crystal & space group & system & functional & remark & segregation energy at the site closest to the fault plane (negative = bound) [eV] & Δγ per 1% of sites (dilute random solution estimate) [mJ/m²] \\
\hline
Ru & P63/mmc & Ge on Ru's site at the top of the slip by 1/3[1-100] on (0001) & r2SCAN meta-GGA & not checked against measurements; the reference site may not be converged & -0.615 & -23.6 \\